Calculated properties

Q: What does LDA give for a (100)-oriented monoclinic Ga₂O₃ surface (film 6.0 angstroms in thickness)?
A: The ionization potential is 7.38 eV.